DFT results

With DFT-PBE, we obtain for rhombohedral Pb₄SSe₂Te in R3m, no. 160 ((0001) in-plane biaxial strain of +0.5%) a cell length a of 4.441 Å, a c of 43.10 Å, a mass per unit volume of 7.757 g/cc, an average distance from each atom to its closest neighbor of 3.102 Å, a minimum first-shell coordination distance d_min of Se of 3.107 Å and a maximum distance from Se to its first-shell neighbors of 3.126 Å.
Calculations on LiLuMn3O8 in P3m1 with PBE+U yield a cell length a of 5.785 Å and a c of 4.846 Å.
Calculations on trigonal S in P3₁21, no. 152 with PBE+D3(BJ) yield a cell length a of 4.327 Å, a c of 4.411 Å, a mass per unit volume of 2.233 g/cc, an average distance from each atom to its closest neighbor of 2.077 Å, a minimum first-shell coordination distance d_min of S of 2.077 Å and a maximum distance from S to its first-shell neighbors of 2.077 Å. In the lab, S (rhombic α, Fddd) shows a density of 2.07 g/cm³ (293 K).
With DFT-r2SCAN, we obtain for rhombohedral TiNbCo₃Al₃ in R3̄m, no. 166 a cell length a of 5.375 Å, a c of 12.77 Å, a mass per unit volume of 6.216 g/cc and an average distance from each atom to its closest neighbor of 2.633 Å.